Simulation summary

BaTiAs2O8 [C2/m]; DFT-HSE06; computed largest energy gap near the Fermi level: 4.440 eV; computed highest occupied to lowest unoccupied eigenvalue gap: 4.440 eV
Ag$_{3}$Mg$_{4}$Ge [R$\bar{3}$m, #166], (11$\bar{2}$0)-oriented surface, 4.7 Å film; DFT-HSE06; mean density of states in a window of roughly ±0.2 eV centred on E$_{F}$: 0.331 states/eV per atom
In [I4/mmm], Pt substituting for In, 1 in 32; DFT-PBEsol; ΔV/V (per-atom volumes): -1.080 %
Ni$_{3}$PdB$_{2}$ [Fmm2, #42], (110)-oriented surface, 3.7 Å film; vdW-DF (remark: doubtful: the cells may differ in a second way, such as a distortion that only some of them made, so their differences needn't come from the stated change); mean density of states in a window of roughly ±0.2 eV centred on E$_{F}$: 0.696 states/eV per atom
NiPt$_{2}$Co, (100)-oriented film, about 9 Å thick ({110} on the underlying tetragonal axes), with Sn for the outermost Pt; PBEsol+DMFT; largest lasting magnetic moment of any d shell in the paramagnetic regime: 1.433 μ_B; maximum short-time (τ = 0) d-shell moment: 1.832 μ_B; quasiparticle mass renormalisation: 2.474
La4FeNiO8 [C2/m]; PET-OMat-S (machine-learned potential) (remark: doubtful: it relaxed to a cell whose proportions differ from the given one's by over 8%); highest Γ-point phonon frequency of the simulation cell: 621.2 cm⁻¹; enthalpy of mixing ΔH$_{mix}$ from the Cmce end members La$_{2}$NiO$_{4}$ and La$_{2}$FeO$_{4}$: -14.06 meV atom⁻¹
Zr3N4 [R-3m], (11-20) surface, 5.1 Å film; HISS; computed smallest valence-to-conduction band gap at the same k-point: 1.946 eV; vs expt.: bulk Zr3N4 (cubic Th3P4 type, I-43d): band gap = 1.6 eV (direct; spectroscopy combined with theory, soft X-ray spectroscopy)
InZr$_{2}$N, (11$\bar{2}$0)-oriented film, about 10 Å thick (on the ordered crystal's own axes), with Bi for the outermost In; DFT-r2SCAN; workfunction: 3.36 eV
Mg$_{5}$SrSeS$_{5}$ [P1, #1]; DFT-PBEsol; CBM effective mass: 0.43 m0
CuMgAs [P3m1, #156]; r2SCAN+D3(BJ)-ATM; ΔH$_{f}$: -0.40 eV/atom
FeRh2Pt [P4/mmm], neutral Rh-on-Pt antisite, 32-atom cell; DFT-r2SCAN; mean density of states in a window of roughly ±0.4 eV centred on E$_{F}$: 0.744 states/eV per atom; spin polarization around the Fermi energy: 6.40 %; net spin magnetic moment per cell: 33.83 μ_B; highest spin magnetic moment among all atomic sites: 3.439 μ_B
CrSc$_{2}$O$_{6}$ [I$\bar{4}$2m, #121]; GW (G0W0 from r2SCAN); median of the optical transition energies: 8.068 eV
Mg3IrZn8 [Cm], neutral Mg vacancy (next to 1 Ir, 3 Mg and 12 Zn), 36-atom cell, from the pure elements; BLYP (remark: doubtful: it includes the strain energy of another functional's geometry); formation energy: 1.08 eV
zirconium tetrafluoride [I4$_{1}$/amd, #141], point defect $\mathrm{Bi_{Zr}}$, 1 in 8; DFT-HSE06; computed largest energy gap near the Fermi level: 4.945 eV; computed highest occupied to lowest unoccupied eigenvalue gap: 1.441 eV; net spin magnetic moment per cell: 1 μ_B; highest spin magnetic moment among all atomic sites: 0.217 μ_B
Cu$_{6}$Ca$_{6}$AsP$_{3}$Sb$_{2}$ [P$\bar{6}$, #174]; DFT-HSE06 (remark: doubtful: it includes the strain energy of another functional's geometry); enthalpy of mixing ΔH$_{mix}$ from the P$\bar{6}$2m end members Ca$_{3}$Cu$_{3}$As$_{2}$Sb and Ca$_{3}$Cu$_{3}$P$_{2}$Sb: 0.628 meV atom⁻¹
AuCu5, (10-10) film, about 12 Å thick ({11-20} on the underlying hexagonal axes); DFT-HSE06; mean density of states in a window of roughly ±0.2 eV centred on E$_{F}$: 0.207 states/eV per atom
BiPdS [P2$_{1}$3, #198], point defect $\mathrm{V_{Pd}}$ (q = 0), 24-atom cell; DFT-HSE06; mean density of states in a window of roughly ±0.4 eV centred on E$_{F}$: 0.270 states/eV per atom
Cu$_{9}$Ag [P4/mmm, #123], (110)-oriented surface, 3.7 Å film; r2SCAN+D3(BJ)-ATM (remark: doubtful: it includes the strain energy of another functional's geometry); surface energy per unit area: 1.82 J/m²
GaB$_{3}$P$_{4}$ [Amm2, #38]; PBEsol+D3 (remark: doubtful: it includes the strain energy of another functional's geometry); ΔH$_{f}$: -0.11 eV/atom
Al8Sb3P5 [C2]; DFT-PBEsol; CBM effective mass: 0.40 m0
LaCrCl6 [Fm-3m]; DFT-PBEsol; volume: 32.2 A^3/atom
MgPdGa [P-62m], (10-10) surface, 21.3 Å film; DFT-r2SCAN; mean density of states in a window of roughly ±0.2 eV centred on E$_{F}$: 0.325 states/eV per atom
AlGa$_{2}$InO$_{6}$ [C2/c, #15]; DFT-r2SCAN (remark: doubtful); directionally averaged hole effective mass (harmonic mean): 2.159 m0
RhGeTe [Pbca, #61], point defect $\mathrm{P_{Te}}$, 1 in 8; DFT-r2SCAN; length of lattice vector a: 6.355 angstrom; lattice constant b: 6.370 angstrom; unit-cell edge length c: 11.49 angstrom; doped-site bond distance d$_{avg}$, averaged over the 4 nearest neighbours: 2.522 angstrom; ΔV/V (per-atom volumes): -2.373 %